BaAgInSe3 (No. 11), electrons in the conduction band | r2SCAN+SOC (remark: The undoped crystal's own electrons and holes change the coefficient by 10 μV/K or more up to 10¹⁸ per cm³ at 900 K, and the second set's often at heavier doping and lower temperature too. Those values hang on the gap, and on giving electrons and holes the same relaxation time. r2SCAN usually makes a gap too narrow. HSE06 gives these bands a gap of 1.30 eV) | maximum PF/τ at room temperature 4.5 ×10¹⁰ W/(m K² s) | maximum PF/τ at 600 K 15 ×10¹⁰ W/(m K² s) | maximum PF/τ at 900 K 26 ×10¹⁰ W/(m K² s)
CuCdAlS3 (No. 8), mobile holes (h⁺) | r2SCAN+SOC (remark: The undoped crystal's own electrons and holes change the coefficient by 10 μV/K or more up to 10¹⁸ per cm³ at 900 K, and the second set's often at heavier doping and lower temperature too. Those values hang on the gap, and on giving electrons and holes the same relaxation time. r2SCAN usually makes a gap too narrow. HSE06 gives these bands a gap of 1.93 eV) | maximum PF/τ at room temperature 14 ×10¹⁰ W/(m K² s) | maximum PF/τ at 600 K 24 ×10¹⁰ W/(m K² s) | maximum PF/τ at 900 K 32 ×10¹⁰ W/(m K² s)
Rb2P3 (Fmmm), electrons | r2SCAN+SOC (remark: The undoped crystal's own electrons and holes change the coefficient by 10 μV/K or more up to 10¹⁸ per cm³ at 900 K, and the second set's often at heavier doping and lower temperature too. Those values hang on the gap, and on giving electrons and holes the same relaxation time. r2SCAN usually makes a gap too narrow. HSE06 gives these bands a gap of 1.35 eV) | maximum PF/τ at room temperature 5.0 ×10¹⁰ W/(m K² s) | maximum PF/τ at 600 K 13 ×10¹⁰ W/(m K² s) | maximum PF/τ at 900 K 22 ×10¹⁰ W/(m K² s)
Zr2TiPd4Sb4 (I-42m), electrons | HSE06+SOC | peak thermoelectric power factor per relaxation time at room temperature for a thermopower magnitude of 100 μV/K or more 12 ×10¹⁰ W/(m K² s)